{"compound": "TiSnTaSe6", "space_group": "P3m1", "system": "I substituting for Se (site 6 of 6), 1 in 24", "method": "HSE06+D3(BJ)", "density of states within about 0.4 eV of the Fermi level [states/eV per atom]": 0.205}
{"compound": "Mn2Sb2O7", "space_group": "Fd-3m", "method": "OFR2", "remark": "not the ground state", "density of states within about 0.4 eV of the Fermi level [states/eV per atom]": 0.156, "spin polarisation near the Fermi level [%]": 91.73, "largest spin moment on one atom [μB]": 4.544}
{"compound": "Ni5AlSe2", "space_group": "I4/mmm", "method": "DFT (LDA)", "density of states within about 0.4 eV of the Fermi level [states/eV per atom]": 0.551}
{"compound": "Zr3TiN4", "space_group": "P-1", "system": "carbon substitutional on nitrogen (C_N) (next to 1 Ti and 5 Zr), 1 in 16", "method": "DFT (r2SCAN)", "density of states within about 0.4 eV of the Fermi level [states/eV per atom]": 0.368}
{"compound": "TaAu5", "space_group": "P4/mmm", "method": "r2SCAN-L", "density of states within about 0.4 eV of the Fermi level [states/eV per atom]": 0.442}
{"compound": "Ru3Cu8", "space_group": "C2/m", "method": "DFT (r2SCAN)", "density of states within about 0.4 eV of the Fermi level [states/eV per atom]": 0.943}
{"compound": "Zr3Ti3V4Si6", "space_group": "Amm2", "system": "neutral vanadium interstitial, 32-atom cell", "method": "DFT (LDA)", "density of states within about 0.4 eV of the Fermi level [states/eV per atom]": 0.645}
{"compound": "Zr4Ta2C5", "space_group": "C2/m", "system": "sulfur substitutional on carbon (S_C) (site 2 of 3), 1 in 15", "method": "HSEsol", "density of states within about 0.4 eV of the Fermi level [states/eV per atom]": 0.237}
{"compound": "Zr2Ta2MoC5", "space_group": "Imm2", "method": "DFT (r2SCAN)", "density of states within about 0.4 eV of the Fermi level [states/eV per atom]": 0.329}
{"compound": "TiMoFe", "space_group": "Imma", "method": "DFT-PBEsol", "density of states within about 0.4 eV of the Fermi level [states/eV per atom]": 1.154}
{"compound": "Hf4Zr2CN5", "space_group": "C2/m", "system": "P substituting for N (site 2 of 3), 1 in 15", "method": "TM", "density of states within about 0.4 eV of the Fermi level [states/eV per atom]": 0.294}
{"compound": "Ti3IrCo2", "space_group": "P4/mmm", "system": "neutral carbon interstitial defect (C_i), 24-atom cell", "method": "DFT-PBEsol", "density of states within about 0.4 eV of the Fermi level [states/eV per atom]": 0.939, "spin polarisation near the Fermi level [%]": 5.63, "largest spin moment on one atom [μB]": 0.757}
{"compound": "Zr3CuAl3Si2", "space_group": "P31m", "system": "Zn substituting for Al, 1 in 9", "method": "N12", "density of states within about 0.4 eV of the Fermi level [states/eV per atom]": 0.452}
{"compound": "WMo8", "space_group": "I4/mmm", "system": "neutral vacant molybdenum site (Va_Mo) (next to 6 Mo and 2 W), 27-atom cell", "method": "r2SCAN+SOC", "remark": "doubtful", "density of states within about 0.4 eV of the Fermi level [states/eV per atom]": 0.629}
{"compound": "Y2Sc4Ge3O2", "space_group": "I4/mmm", "system": "silicon substitutional on germanium (Si_Ge) (9-fold site), 16.7% Si", "method": "DFT (r2SCAN)", "density of states within about 0.4 eV of the Fermi level [states/eV per atom]": 0.499}
{"compound": "TiPt2S2Se4", "space_group": "P-3m1", "system": "neutral vacant sulfur site (Va_S), 36-atom cell", "method": "DFT (r2SCAN)", "density of states within about 0.4 eV of the Fermi level [states/eV per atom]": 0.317}
{"compound": "Sc5Ni2Sn", "space_group": "Fmmm", "system": "palladium substitutional on nickel (Pd_Ni), 1 in 8", "method": "hybrid DFT (HSE06)", "density of states within about 0.4 eV of the Fermi level [states/eV per atom]": 0.688}
{"compound": "La2Pd3ZnGe4", "space_group": "C222", "system": "Cu substituting for Ge (site 2 of 3), 1 in 12", "method": "SOGGA11", "density of states within about 0.4 eV of the Fermi level [states/eV per atom]": 0.424}
{"compound": "La8Ir5Ni", "space_group": "I-4", "method": "DFT (r2SCAN)", "density of states within about 0.4 eV of the Fermi level [states/eV per atom]": 0.529}
{"compound": "HfNb2VO8", "space_group": "Cmmm", "system": "phosphorus substitutional on oxygen (P_O) (next to 1 Hf and 2 Nb), 1 in 16", "method": "r2SCAN+rVV10", "density of states within about 0.4 eV of the Fermi level [states/eV per atom]": 0.234, "spin polarisation near the Fermi level [%]": 76.87, "net spin moment of the cell [μB]": 4.995, "largest spin moment on one atom [μB]": 1.889}
{"compound": "Y9Al3N2", "space_group": "P-3m1", "system": "neutral vacant aluminum site (Va_Al) (site 2 of 2), 28-atom cell", "method": "hybrid DFT (HSE06)", "density of states within about 0.4 eV of the Fermi level [states/eV per atom]": 0.639}
{"compound": "La8AsTe4S3", "space_group": "R-3m", "system": "neutral arsenic interstitial (As_i), 32-atom cell", "method": "BEEF-vdW", "density of states within about 0.4 eV of the Fermi level [states/eV per atom]": 0.537}
{"compound": "Nb2GaC", "space_group": "R-3m", "system": "indium substitutional on gallium (In_Ga), 1 in 7", "method": "vdW-DF3-opt2", "density of states within about 0.4 eV of the Fermi level [states/eV per atom]": 0.475}
{"compound": "D88 Ti5Si3", "system": "sodium substitutional on titanium (Na_Ti) (15-fold site), 1 in 20", "method": "DFT-PBEsol", "density of states within about 0.4 eV of the Fermi level [states/eV per atom]": 0.688}